BuPO3H2 adsorbed on hydroxylated monoclinic ZrO2(-111), with 4.5 bridging OH per nm² (molecular adsorption, coverage 0.75 nm⁻²) was studied in r2SCAN+rVV10 (remark: at best metastable, as a reacted form is lower in r2SCAN+rVV10), where its shortest bond from adsorbate O to surface Zr equals 2.18 Å, its shortest hydrogen bond (O-H···O, from the adsorbate's H to the acceptor) equals 1.49 Å, its largest change in O-H bond length on adsorption equals 0.072 Å and its largest change in P-O bond length on adsorption equals -0.045 Å.